- free-standing HfO2 slab (parent phase: polar orthorhombic Pca21, orientation: (001), cation layers: 6), polar axis c, 1×2 cell, with 2 × (OH⁻ added on the positive face and H⁺ added on the negative face), doped with 2 Lu for Hf and 1 O vacancy per 52 Å² cell, dopants in the middle layers: one-shot HSE06 on r2SCAN+rVV10 orbitals and geometries (remark: not checked against measurements) solution energy (taking up bixbyite Lu2O3 and giving off monoclinic HfO2) -0.172 eV per Lu